Computed values

Ca2Rh3Ga (R-3m) | r2SCAN | formation energy -0.64 eV atom⁻¹
queitite (Pb4Zn2Si3O11(SO4)) | r2SCAN | formation energy -2.08 eV atom⁻¹
La2Ga2Te (R-3m, no. 166) | r2SCAN+rVV10 | formation energy -1.28 eV atom⁻¹
Cr2Ni5Ir2 (P-1) | r2SCAN | formation energy -0.02 eV atom⁻¹
C4H6N2OS (P212121, no. 19) | r2SCAN+rVV10 | formation energy -0.14 eV atom⁻¹
Mo2Pd3Pt4 (C2/m) | r2SCAN | formation energy -0.24 eV atom⁻¹
La2Pd4AuSn3 (P-4m2, no. 115) | r2SCAN | formation energy -0.80 eV atom⁻¹
Au2SiSb (R-3m, no. 166) | r2SCAN | formation energy 0.09 eV atom⁻¹
Y10Si17 (Imm2, no. 44) | r2SCAN | formation energy -0.71 eV atom⁻¹
BaGa2Ge2O8 (C2/c, no. 15) | r2SCAN | formation energy -2.20 eV atom⁻¹
KLi2OsBr8 (P-1, no. 2) | r2SCAN+rVV10 | formation energy -0.96 eV atom⁻¹
Li2SiSeS2 (Cmc21) | r2SCAN | formation energy -1.14 eV atom⁻¹
Ba4Mg3In (P4/mmm) | r2SCAN | formation energy -0.17 eV atom⁻¹
FeV5(PO4)6 (P1) | r2SCAN+U | formation energy -2.46 eV atom⁻¹
SrLaCuGaO5 (Cc) | r2SCAN | formation energy -2.51 eV atom⁻¹
Cs2Zr(PO4)2 (P-3m1) | r2SCAN | formation energy -2.82 eV atom⁻¹
Ti4BBi (P21/m, no. 11) | r2SCAN | formation energy -0.32 eV atom⁻¹
Ce6ZnSi2S14 (P3, no. 143) | r2SCAN | formation energy -1.90 eV atom⁻¹
MgSb4Se7 (P-3m1, no. 164) | r2SCAN+rVV10 | formation energy -0.46 eV atom⁻¹
C6H6CuN2O4 (C2/c, no. 15) | r2SCAN+rVV10 | formation energy -0.41 eV atom⁻¹
Ca2La7 (P-31m) | r2SCAN | formation energy 0.02 eV atom⁻¹
CuCrZrS4 (P2/m, no. 10) | r2SCAN | formation energy -1.17 eV atom⁻¹
C13H21BrMgO (P-1, no. 2) | r2SCAN+rVV10 | formation energy -0.22 eV atom⁻¹
CaPt2Zn4 (P42/mnm, no. 136) | r2SCAN | formation energy -0.65 eV atom⁻¹